Task: estimate the LDA result for cubic ZnS (-1.2% biaxial strain in the (001) plane).
Answer: hole eff. mass (directional harmonic avg.) 0.350 mₑ, strain energy 1.700 meV atom⁻¹ and mean in-plane normal stress in the tension-positive convention -1.258 GPa
Experiment gives unstrained ZnS (zincblende, F-43m) a hole mass of 0.59 m_e (300 K).

Q: What does LDA give for ZrTiO4 in Cmmm (-1.6% biaxial strain in the (100) plane)?
A: The strain energy is 10.65 meV atom⁻¹ and the mean in-plane normal stress in the tension-positive convention is -9.806 GPa.